First-principles data

AlO4P (C2); HSE06; calculated band gap 7.46 eV [observed: AlO4P (phase not stated): optical gap 8.1 eV]